Relaxed structures from a DFT study of Si substituting for Al at the coincidence interface of NiAl(110) with N-terminated wurtzite AlN(000-1)

They can include metastable forms and reference structures, such as a clean host or a free molecule. Learned potentials proposed many of the starting structures, and made any amorphous part.

A periodic cell (Al97N44Ni54Si), relaxed in r2SCAN with the first 38 atoms held:
196
Lattice="0 8.0993 0 -11.4542 0 0 0.2327 -0.3445 24.4566" pbc="T T T"
N -10.831 3.317 20.547
N -6.683 7.758 20.545
N -9.78 0.406 20.621
N -1.451 1.138 20.65
N -4.585 1.871 20.622
N -7.696 2.583 20.568
N -2.509 4.079 20.589
N -5.62 4.825 20.615
N -8.712 5.543 20.612
N -0.382 6.274 20.596
N -3.549 7.023 20.559
Al -2.155 5.847 21.09
Al -3.206 0.655 21.216
Al -6.334 1.389 21.159
Al -9.443 2.183 21.192
Al -1.115 2.923 21.241
Al -10.458 5.036 21.162
Al -5.301 6.611 21.161
Al -0.059 -0.08 21.291
Al -4.247 3.633 21.283
Al -7.349 4.309 21.256
Al -8.4 7.311 21.261
Ni -6.362 7.704 23.45
Ni -9.267 3.592 23.529
Ni -3.523 7.71 23.565
Al -10.706 1.596 23.739
Al -7.821 1.606 23.709
Al -4.938 1.633 23.685
Al -2.098 1.623 23.724
Ni -6.432 3.643 23.675
Ni -0.684 3.629 23.657
Ni -3.584 3.658 23.727
Al -7.819 5.661 23.746
Ni -9.199 7.661 23.707
Ni -0.631 7.693 23.741
Al -10.674 5.668 23.791
Al -4.978 5.652 23.759
Al -2.094 5.662 23.805
Al -10.906 3.974 1.225
Al -8.07 3.974 1.229
Al -8.017 8.031 1.229
Al -5.203 8.044 1.188
Al -2.357 8.038 1.24
Ni -9.471 1.93 1.272
Ni -6.617 1.977 1.272
Ni -3.778 1.981 1.303
Ni -0.909 1.95 1.3
Al -5.209 3.987 1.268
Al -2.331 3.987 1.256
Ni -9.454 6.007 1.329
Ni -6.63 5.994 1.337
Ni -3.792 6.016 1.303
Ni -0.887 6.011 1.303
Al -10.904 8.027 1.273
Al -10.929 1.958 3.284
Al -8.049 1.956 3.285
Al -5.181 1.959 3.287
Al -2.337 1.959 3.299
Ni -9.488 3.981 3.259
Ni -6.619 3.988 3.312
Ni -3.756 3.986 3.314
Ni -0.904 3.977 3.273
Al -10.924 6.005 3.317
Al -8.052 6.01 3.335
Al -5.185 6.013 3.325
Al -2.329 6.01 3.311
Ni -9.482 8.033 3.301
Ni -6.603 8.035 3.261
Ni -3.766 8.036 3.277
Ni -0.916 8.033 3.292
Al -10.945 -0.063 5.318
Al -8.037 -0.074 5.302
Al -5.158 -0.07 5.338
Ni -9.518 1.947 5.261
Ni -6.576 1.952 5.26
Ni -3.743 1.972 5.32
Ni -0.927 1.958 5.308
Al -10.938 3.988 5.31
Al -8.067 3.988 5.3
Al -5.179 3.985 5.343
Ni -6.594 5.991 5.348
Ni -3.737 5.997 5.338
Ni -0.909 6.028 5.35
Al -2.343 -0.064 5.35
Al -2.313 3.99 5.355
Ni -9.521 6.021 5.352
Al -8.035 1.961 7.186
Ni -9.528 -0.069 7.303
Ni -6.585 -0.082 7.331
Al -10.961 1.992 7.316
Al -5.184 1.97 7.34
Ni -9.486 3.974 7.295
Ni -6.651 4.013 7.345
Al -8.068 6.024 7.331
Ni -0.907 -0.05 7.403
Al -2.334 1.98 7.388
Ni -3.767 3.994 7.401
Ni -0.893 3.985 7.414
Al -10.915 5.965 7.414
Al -5.167 6.03 7.383
Al -2.308 5.999 7.394
Ni -3.69 -0.043 7.497
Ni -9.433 1.945 9.096
Ni -6.745 2.079 9.219
Al -8.05 0.062 9.262
Si -2.184 -0.086 9.357
Al -10.808 -0.046 9.408
Al -5.277 -0.007 9.407
Ni -0.865 1.861 9.425
Ni -10.829 3.926 9.4
Al -8.241 4.008 9.41
Al -5.281 4.05 9.362
Al -2.339 3.954 9.404
Ni -9.45 6.113 9.422
Ni -6.703 6.109 9.386
Ni -3.83 1.944 9.455
Ni -0.835 6.004 9.473
Ni -3.692 6.076 9.461
Ni -3.552 -0.081 11.126
Al -10.314 2.222 11.193
Ni -0.788 -0.082 11.252
Al -5.74 1.988 11.296
Ni -0.915 3.611 11.257
Ni -3.974 3.859 11.302
Ni -6.797 4.354 11.258
Al -10.745 5.4 11.285
Al -8.074 6.475 11.309
Al -2.24 5.862 11.428
Al -5.174 6.153 11.351
Al -2.475 1.935 11.544
N -9.549 2.159 12.968
N -8.359 7.25 13.028
N -3.167 0.763 13.105
N -6.261 1.457 13.057
N -0.106 -0.051 13.154
N -1.196 2.898 13.174
N -7.372 4.378 13.169
N -10.504 5.17 13.166
N -5.274 6.574 13.203
N -4.227 3.655 13.275
N -2.168 5.874 13.307
Al -9.796 0.372 13.586
Al -7.745 2.614 13.569
Al -10.878 3.38 13.686
Al -3.537 7.09 13.742
Al -6.64 7.795 13.655
Al -1.397 1.119 13.798
Al -4.558 1.91 13.789
Al -2.514 4.114 13.799
Al -5.632 4.8 13.765
Al -8.738 5.53 13.765
Al -0.423 6.342 13.791
N -9.774 0.383 15.531
N -7.718 2.588 15.53
N -10.826 3.341 15.594
N -8.743 5.545 15.636
N -3.542 7.054 15.649
N -6.671 7.772 15.572
N -1.449 1.132 15.666
N -4.575 1.864 15.66
N -2.49 4.082 15.693
N -5.625 4.811 15.659
N -0.402 6.29 15.678
Al -0.048 -0.049 16.219
Al -6.342 1.422 16.18
Al -9.444 2.135 16.153
Al -1.113 2.896 16.229
Al -4.245 3.634 16.233
Al -7.37 4.338 16.188
Al -10.483 5.092 16.22
Al -2.16 5.851 16.228
Al -5.297 6.581 16.191
Al -8.409 7.314 16.18
Al -3.196 0.694 16.254
N -0.068 -0.022 18.12
N -3.199 0.721 18.141
N -6.332 1.444 18.084
N -9.448 2.162 18.065
N -1.12 2.909 18.117
N -4.255 3.652 18.126
N -7.372 4.373 18.095
N -10.479 5.113 18.115
N -2.16 5.868 18.131
N -5.3 6.599 18.094
N -8.422 7.331 18.083
Al -9.782 0.42 18.712
Al -1.448 1.16 18.735
Al -4.59 1.901 18.708
Al -7.711 2.621 18.669
Al -10.825 3.348 18.666
Al -2.506 4.096 18.691
Al -5.631 4.838 18.7
Al -8.73 5.571 18.697
Al -0.398 6.313 18.689
Al -3.554 7.054 18.669
Al -6.68 7.785 18.656

A periodic cell (Al97N44Ni54Si), relaxed in r2SCAN with the first 38 atoms held:
196
Lattice="0 8.0993 0 -11.4542 0 0 0.2327 -0.3445 24.4566" pbc="T T T"
N -10.831 3.317 20.547
N -6.683 7.758 20.545
N -9.78 0.406 20.621
N -1.451 1.138 20.65
N -4.585 1.871 20.622
N -7.696 2.583 20.568
N -2.509 4.079 20.589
N -5.62 4.825 20.615
N -8.712 5.543 20.612
N -0.382 6.274 20.596
N -3.549 7.023 20.559
Al -2.155 5.847 21.09
Al -3.206 0.655 21.216
Al -6.334 1.389 21.159
Al -9.443 2.183 21.192
Al -1.115 2.923 21.241
Al -10.458 5.036 21.162
Al -5.301 6.611 21.161
Al -0.059 -0.08 21.291
Al -4.247 3.633 21.283
Al -7.349 4.309 21.256
Al -8.4 7.311 21.261
Ni -6.362 7.704 23.45
Ni -9.267 3.592 23.529
Ni -3.523 7.71 23.565
Al -10.706 1.596 23.739
Al -7.821 1.606 23.709
Al -4.938 1.633 23.685
Al -2.098 1.623 23.724
Ni -6.432 3.643 23.675
Ni -0.684 3.629 23.657
Ni -3.584 3.658 23.727
Al -7.819 5.661 23.746
Ni -9.199 7.661 23.707
Ni -0.631 7.693 23.741
Al -10.674 5.668 23.791
Al -4.978 5.652 23.759
Al -2.094 5.662 23.805
Al -10.91 3.974 1.229
Al -8.071 3.975 1.231
Al -8.018 8.031 1.226
Al -5.208 8.044 1.183
Al -2.359 8.039 1.233
Ni -9.472 1.932 1.27
Ni -0.91 1.949 1.3
Ni -6.618 1.98 1.271
Ni -3.78 1.98 1.3
Al -5.206 3.988 1.272
Al -2.332 3.988 1.263
Ni -9.455 6.005 1.329
Ni -6.631 5.993 1.337
Ni -3.793 6.017 1.302
Ni -0.888 6.012 1.305
Al -10.902 8.028 1.268
Al -10.929 1.961 3.28
Al -8.051 1.958 3.284
Al -5.183 1.962 3.286
Al -2.34 1.962 3.295
Ni -9.493 3.983 3.264
Ni -6.619 3.989 3.316
Ni -3.756 3.986 3.334
Ni -0.908 3.977 3.296
Al -10.925 6.003 3.316
Al -8.055 6.009 3.336
Al -5.186 6.011 3.325
Al -2.332 6.007 3.311
Ni -9.48 8.034 3.294
Ni -6.607 8.036 3.255
Ni -3.771 8.036 3.256
Ni -0.916 8.033 3.271
Al -10.939 -0.062 5.297
Al -8.04 -0.075 5.298
Al -5.173 -0.07 5.315
Al -2.344 -0.063 5.317
Ni -9.524 1.955 5.261
Ni -6.58 1.962 5.258
Ni -3.744 1.971 5.32
Ni -0.929 1.959 5.295
Al -10.952 3.99 5.333
Al -8.072 3.988 5.301
Ni -6.597 5.983 5.348
Ni -3.736 5.999 5.342
Ni -0.912 6.028 5.344
Al -5.171 3.986 5.36
Al -2.313 3.99 5.391
Ni -9.529 6.015 5.357
Al -8.039 1.955 7.184
Ni -9.53 -0.076 7.295
Ni -6.583 -0.085 7.325
Ni -0.889 -0.044 7.32
Al -10.965 1.998 7.305
Al -5.19 1.976 7.338
Ni -9.488 3.973 7.298
Ni -6.656 4.008 7.344
Al -8.072 6.022 7.331
Ni -3.74 -0.044 7.38
Al -2.337 1.953 7.387
Al -10.93 5.956 7.418
Al -5.173 6.017 7.383
Al -2.313 6.025 7.397
Ni -3.736 3.992 7.486
Ni -0.947 3.977 7.555
Ni -9.437 1.931 9.09
Ni -6.752 2.071 9.217
Al -8.05 0.056 9.256
Al -10.856 -0.057 9.355
Al -2.228 -0.086 9.369
Al -5.235 -0.019 9.37
Ni -0.849 1.935 9.417
Ni -10.753 3.921 9.438
Al -8.238 4.002 9.411
Al -5.325 4.039 9.39
Si -2.396 3.955 9.413
Ni -9.451 6.121 9.425
Ni -6.706 6.106 9.388
Ni -3.826 1.994 9.455
Ni -0.854 5.876 9.492
Ni -3.711 5.989 9.477
Ni -3.673 -0.044 11.192
Al -10.363 2.186 11.192
Ni -1.021 3.704 11.185
Ni -0.675 -0.055 11.285
Al -5.724 1.947 11.286
Ni -3.888 3.863 11.27
Ni -6.824 4.362 11.274
Al -10.739 5.409 11.299
Al -5.192 6.14 11.35
Al -8.081 6.489 11.311
Al -2.247 5.944 11.428
Al -2.397 1.875 11.519
N -9.557 2.161 12.961
N -8.356 7.254 13.035
N -3.16 0.763 13.117
N -6.259 1.459 13.057
N -1.185 2.898 13.141
N -0.095 -0.051 13.185
N -4.223 3.658 13.248
N -7.369 4.378 13.177
N -10.502 5.165 13.171
N -5.272 6.572 13.203
N -2.165 5.884 13.308
Al -9.788 0.377 13.596
Al -7.747 2.613 13.562
Al -10.876 3.38 13.69
Al -6.636 7.796 13.658
Al -1.394 1.124 13.805
Al -4.55 1.917 13.781
Al -2.509 4.114 13.775
Al -5.626 4.796 13.765
Al -8.735 5.531 13.768
Al -0.419 6.338 13.8
Al -3.535 7.091 13.752
N -9.768 0.385 15.538
N -7.718 2.588 15.527
N -10.826 3.341 15.595
N -8.74 5.546 15.638
N -6.667 7.772 15.574
N -1.447 1.136 15.669
N -4.573 1.868 15.655
N -2.487 4.082 15.678
N -5.62 4.81 15.658
N -0.399 6.289 15.684
N -3.541 7.054 15.654
Al -0.046 -0.048 16.22
Al -6.339 1.424 16.177
Al -9.441 2.136 16.157
Al -1.113 2.899 16.23
Al -4.24 3.635 16.231
Al -7.367 4.337 16.186
Al -10.48 5.092 16.223
Al -2.159 5.848 16.226
Al -5.296 6.58 16.194
Al -8.406 7.315 16.183
Al -3.196 0.697 16.254
N -0.067 -0.021 18.12
N -3.199 0.722 18.141
N -6.33 1.444 18.082
N -9.447 2.163 18.066
N -1.12 2.911 18.117
N -4.252 3.652 18.124
N -7.37 4.373 18.094
N -10.477 5.113 18.117
N -2.159 5.867 18.13
N -5.3 6.599 18.095
N -8.42 7.331 18.085
Al -9.781 0.42 18.712
Al -1.447 1.161 18.735
Al -4.589 1.902 18.708
Al -7.71 2.621 18.669
Al -10.824 3.349 18.667
Al -2.505 4.096 18.693
Al -5.63 4.837 18.7
Al -8.728 5.571 18.697
Al -0.397 6.314 18.688
Al -3.553 7.054 18.668
Al -6.679 7.785 18.656

A periodic cell (Al97N44Ni54Si), relaxed in r2SCAN with the first 38 atoms held:
196
Lattice="0 8.0993 0 -11.4542 0 0 0.2327 -0.3445 24.4566" pbc="T T T"
N -10.831 3.317 20.547
N -6.683 7.758 20.545
N -9.78 0.406 20.621
N -1.451 1.138 20.65
N -4.585 1.871 20.622
N -7.696 2.583 20.568
N -2.509 4.079 20.589
N -5.62 4.825 20.615
N -8.712 5.543 20.612
N -0.382 6.274 20.596
N -3.549 7.023 20.559
Al -2.155 5.847 21.09
Al -3.206 0.655 21.216
Al -6.334 1.389 21.159
Al -9.443 2.183 21.192
Al -1.115 2.923 21.241
Al -10.458 5.036 21.162
Al -5.301 6.611 21.161
Al -0.059 -0.08 21.291
Al -4.247 3.633 21.283
Al -7.349 4.309 21.256
Al -8.4 7.311 21.261
Ni -6.362 7.704 23.45
Ni -9.267 3.592 23.529
Ni -3.523 7.71 23.565
Al -10.706 1.596 23.739
Al -7.821 1.606 23.709
Al -4.938 1.633 23.685
Al -2.098 1.623 23.724
Ni -6.432 3.643 23.675
Ni -0.684 3.629 23.657
Ni -3.584 3.658 23.727
Al -7.819 5.661 23.746
Ni -9.199 7.661 23.707
Ni -0.631 7.693 23.741
Al -10.674 5.668 23.791
Al -4.978 5.652 23.759
Al -2.094 5.662 23.805
Al -10.91 3.976 1.223
Al -8.071 3.975 1.223
Al -8.017 8.03 1.219
Al -5.205 8.043 1.181
Al -2.358 8.038 1.234
Ni -9.475 1.932 1.262
Ni -6.615 1.979 1.262
Ni -3.778 1.98 1.295
Ni -0.912 1.952 1.293
Al -5.206 3.988 1.267
Al -2.334 3.989 1.257
Ni -9.457 6.006 1.327
Ni -6.628 5.993 1.336
Ni -3.791 6.016 1.303
Ni -0.89 6.012 1.303
Al -10.906 8.027 1.267
Ni -6.605 8.034 3.247
Al -10.931 1.958 3.272
Al -8.05 1.957 3.26
Al -5.182 1.961 3.277
Al -2.34 1.96 3.29
Ni -9.492 3.982 3.252
Ni -6.621 3.99 3.304
Ni -3.755 3.987 3.323
Ni -0.908 3.978 3.273
Al -10.927 6.004 3.315
Al -8.055 6.009 3.329
Al -5.185 6.011 3.324
Al -2.331 6.008 3.316
Ni -9.479 8.032 3.283
Ni -3.77 8.036 3.258
Ni -0.918 8.033 3.278
Ni -9.499 1.949 5.23
Ni -6.6 1.96 5.23
Al -10.934 -0.067 5.291
Al -5.18 -0.073 5.308
Al -2.343 -0.067 5.327
Ni -3.748 1.97 5.309
Ni -0.93 1.954 5.291
Al -10.936 3.987 5.299
Al -8.073 3.989 5.293
Al -5.184 3.987 5.34
Ni -6.606 5.984 5.345
Al -8.039 8.021 5.287
Al -2.317 3.988 5.367
Ni -9.518 6.016 5.351
Ni -3.742 5.997 5.352
Ni -0.907 6.02 5.362
Al -10.918 1.981 7.247
Al -8.04 1.958 7.177
Ni -9.512 -0.077 7.289
Ni -6.601 -0.096 7.322
Ni -0.874 -0.045 7.331
Al -5.232 1.97 7.281
Ni -9.488 3.98 7.3
Ni -6.664 4.017 7.343
Al -8.073 6.021 7.337
Ni -3.762 -0.044 7.374
Al -2.343 1.967 7.388
Ni -3.783 3.985 7.418
Ni -0.874 3.967 7.41
Al -10.918 5.968 7.417
Al -5.178 6.021 7.39
Al -2.312 6.007 7.407
Ni -9.431 1.942 9.092
Ni -6.751 2.076 9.211
Al -2.247 -0.088 9.321
Al -8.052 0.061 9.264
Ni -0.716 1.934 9.304
Al -10.82 -0.052 9.395
Al -5.253 -0.034 9.397
Ni -4.032 2.004 9.36
Ni -10.806 3.93 9.434
Al -8.245 4.004 9.42
Al -2.288 4.004 9.393
Al -5.318 4.076 9.4
Ni -9.459 6.113 9.433
Ni -6.72 6.11 9.404
Ni -0.776 6.001 9.517
Ni -3.72 6.05 9.505
Si -2.412 1.915 10.908
Al -10.276 2.198 11.235
Ni -3.616 0.137 11.278
Ni -0.768 0.23 11.269
Al -5.781 1.946 11.315
Ni -3.914 3.729 11.298
Ni -6.84 4.369 11.288
Al -10.721 5.308 11.311
Al -8.092 6.5 11.325
Ni -0.94 3.415 11.361
Al -2.235 5.978 11.409
Al -5.183 6.144 11.37
N -9.518 2.167 13.002
N -8.356 7.261 13.041
N -0.119 -0.02 13.147
N -6.274 1.455 13.079
N -3.231 0.68 13.235
N -7.369 4.372 13.189
N -10.486 5.189 13.179
N -5.279 6.544 13.211
N -1.112 2.976 13.301
N -4.221 3.651 13.263
N -2.166 5.879 13.271
Al -9.806 0.385 13.604
Al -7.736 2.608 13.604
Al -1.466 1.179 13.724
Al -10.833 3.398 13.747
Al -6.631 7.789 13.671
Al -4.538 1.898 13.785
Al -2.499 4.112 13.79
Al -5.626 4.779 13.784
Al -8.725 5.543 13.779
Al -0.429 6.363 13.787
Al -3.548 7.052 13.802
N -9.773 0.386 15.543
N -1.453 1.138 15.644
N -7.712 2.588 15.555
N -10.794 3.352 15.643
N -8.736 5.553 15.648
N -6.664 7.77 15.586
N -4.577 1.871 15.671
N -2.495 4.092 15.697
N -5.626 4.806 15.674
N -0.403 6.294 15.675
N -3.544 7.024 15.695
Al -0.064 -0.034 16.204
Al -3.191 0.693 16.235
Al -6.331 1.423 16.188
Al -9.435 2.134 16.177
Al -1.11 2.895 16.205
Al -4.24 3.633 16.24
Al -7.369 4.338 16.201
Al -10.478 5.107 16.235
Al -2.154 5.843 16.248
Al -5.3 6.571 16.214
Al -8.407 7.321 16.189
N -0.069 -0.019 18.116
N -3.198 0.72 18.137
N -6.329 1.443 18.093
N -9.444 2.16 18.082
N -1.119 2.911 18.111
N -4.253 3.653 18.135
N -7.372 4.373 18.106
N -10.477 5.122 18.128
N -2.153 5.866 18.147
N -5.304 6.597 18.111
N -8.421 7.333 18.091
Al -9.785 0.419 18.711
Al -1.449 1.163 18.726
Al -4.585 1.899 18.704
Al -7.708 2.619 18.672
Al -10.827 3.35 18.659
Al -2.502 4.093 18.689
Al -5.63 4.835 18.704
Al -8.728 5.574 18.699
Al -0.395 6.32 18.691
Al -3.551 7.056 18.664
Al -6.68 7.785 18.658

A periodic cell (Al97N44Ni54Si), relaxed in r2SCAN with the first 38 atoms held:
196
Lattice="0 8.0993 0 -11.4542 0 0 0.2327 -0.3445 24.4566" pbc="T T T"
N -10.831 3.317 20.547
N -6.683 7.758 20.545
N -9.78 0.406 20.621
N -1.451 1.138 20.65
N -4.585 1.871 20.622
N -7.696 2.583 20.568
N -2.509 4.079 20.589
N -5.62 4.825 20.615
N -8.712 5.543 20.612
N -0.382 6.274 20.596
N -3.549 7.023 20.559
Al -2.155 5.847 21.09
Al -3.206 0.655 21.216
Al -6.334 1.389 21.159
Al -9.443 2.183 21.192
Al -1.115 2.923 21.241
Al -10.458 5.036 21.162
Al -5.301 6.611 21.161
Al -0.059 -0.08 21.291
Al -4.247 3.633 21.283
Al -7.349 4.309 21.256
Al -8.4 7.311 21.261
Ni -6.362 7.704 23.45
Ni -9.267 3.592 23.529
Ni -3.523 7.71 23.565
Al -10.706 1.596 23.739
Al -7.821 1.606 23.709
Al -4.938 1.633 23.685
Al -2.098 1.623 23.724
Ni -6.432 3.643 23.675
Ni -0.684 3.629 23.657
Ni -3.584 3.658 23.727
Al -7.819 5.661 23.746
Ni -9.199 7.661 23.707
Ni -0.631 7.693 23.741
Al -10.674 5.668 23.791
Al -4.978 5.652 23.759
Al -2.094 5.662 23.805
Al -10.911 3.968 1.227
Al -8.072 3.967 1.23
Al -8.019 8.024 1.225
Al -5.206 8.037 1.185
Al -2.359 8.032 1.236
Ni -9.475 1.923 1.272
Ni -0.912 1.943 1.299
Ni -6.618 1.972 1.27
Ni -3.779 1.974 1.3
Al -5.208 3.981 1.271
Al -2.333 3.982 1.26
Ni -9.458 5.998 1.327
Ni -6.63 5.986 1.338
Ni -3.792 6.009 1.305
Ni -0.89 6.005 1.303
Al -10.906 8.021 1.269
Al -10.933 1.945 3.283
Al -8.054 1.942 3.279
Al -5.186 1.946 3.287
Al -2.337 1.946 3.301
Ni -9.496 3.967 3.261
Ni -6.623 3.974 3.316
Ni -3.755 3.969 3.327
Ni -0.909 3.963 3.284
Al -10.933 5.988 3.317
Al -8.057 5.993 3.331
Al -5.184 5.995 3.329
Al -2.332 5.993 3.319
Ni -9.486 8.016 3.29
Ni -6.607 8.019 3.254
Ni -3.768 8.023 3.261
Ni -0.919 8.021 3.279
Ni -9.52 1.929 5.259
Ni -6.598 1.937 5.257
Ni -3.747 1.948 5.315
Ni -0.922 1.933 5.314
Al -10.944 3.964 5.321
Al -8.083 3.964 5.303
Al -5.179 3.962 5.349
Ni -9.53 5.996 5.342
Ni -6.606 5.961 5.342
Al -10.943 8.013 5.304
Al -8.047 8.003 5.291
Al -5.172 8.005 5.316
Al -2.345 8.01 5.333
Al -2.314 3.964 5.38
Ni -3.735 5.972 5.357
Ni -0.914 6 5.365
Al -8.064 1.931 7.205
Ni -9.522 -0.101 7.299
Ni -0.892 -0.079 7.346
Al -5.204 1.938 7.314
Al -10.921 1.952 7.321
Ni -9.504 3.956 7.323
Ni -6.668 3.974 7.335
Al -8.08 5.986 7.322
Ni -6.603 7.979 7.306
Ni -3.742 -0.091 7.402
Al -2.356 1.928 7.388
Ni -3.768 3.964 7.435
Al -10.929 5.935 7.409
Al -5.184 5.985 7.38
Al -2.304 5.97 7.428
Ni -0.883 3.923 7.462
Al -8.044 -0.002 9.245
Ni -9.421 1.868 9.217
Ni -6.743 2.02 9.201
Ni -0.848 1.871 9.321
Al -10.84 -0.119 9.361
Al -5.271 -0.073 9.36
Al -2.215 -0.111 9.412
Ni -3.934 1.937 9.427
Al -8.227 3.952 9.406
Al -5.321 4.012 9.37
Ni -9.462 6.046 9.418
Ni -6.734 6.057 9.38
Ni -10.798 3.834 9.461
Al -2.323 3.898 9.457
Ni -0.779 5.908 9.519
Ni -3.734 5.988 9.473
Ni -3.727 -0.118 11.181
Si -10.359 2.143 11.214
Ni -0.518 0.385 11.321
Al -5.751 1.927 11.281
Ni -0.846 3.346 11.341
Ni -3.999 3.834 11.31
Ni -6.832 4.335 11.279
Al -10.717 5.268 11.299
Al -5.221 6.093 11.345
Al -8.097 6.461 11.309
Al -2.267 5.868 11.39
Al -2.597 1.853 11.453
N -9.544 2.166 12.919
N -8.356 7.255 13.025
N -3.174 0.772 13.098
N -6.261 1.457 13.061
N -0.097 -0.028 13.191
N -7.371 4.384 13.186
N -10.492 5.178 13.172
N -5.272 6.575 13.194
N -1.167 2.946 13.277
N -4.22 3.67 13.282
N -2.15 5.89 13.258
Al -9.785 0.377 13.586
Al -7.73 2.618 13.561
Al -10.862 3.393 13.701
Al -3.528 7.093 13.731
Al -6.636 7.795 13.654
Al -1.407 1.159 13.795
Al -4.555 1.925 13.785
Al -2.506 4.136 13.803
Al -5.627 4.804 13.773
Al -8.731 5.542 13.774
Al -0.416 6.353 13.785
N -9.761 0.396 15.531
N -7.715 2.592 15.524
N -10.802 3.347 15.608
N -8.737 5.556 15.641
N -3.535 7.058 15.638
N -6.664 7.776 15.571
N -1.45 1.139 15.67
N -4.571 1.872 15.658
N -2.49 4.103 15.699
N -5.623 4.818 15.664
N -0.397 6.296 15.672
Al -0.046 -0.038 16.21
Al -6.336 1.427 16.177
Al -9.433 2.141 16.166
Al -1.107 2.907 16.217
Al -4.24 3.642 16.235
Al -7.368 4.344 16.188
Al -10.476 5.102 16.225
Al -2.154 5.863 16.236
Al -5.291 6.587 16.191
Al -8.402 7.323 16.184
Al -3.193 0.7 16.252
N -0.063 -0.017 18.115
N -3.198 0.724 18.14
N -6.329 1.447 18.082
N -9.443 2.165 18.072
N -1.117 2.915 18.112
N -4.253 3.656 18.128
N -7.37 4.376 18.095
N -10.477 5.12 18.118
N -2.156 5.876 18.135
N -5.296 6.603 18.094
N -8.418 7.335 18.085
Al -9.78 0.423 18.714
Al -1.445 1.165 18.731
Al -4.588 1.904 18.709
Al -7.707 2.624 18.672
Al -10.824 3.353 18.665
Al -2.503 4.099 18.69
Al -5.629 4.841 18.7
Al -8.727 5.575 18.698
Al -0.394 6.32 18.691
Al -3.551 7.059 18.671
Al -6.677 7.788 18.656
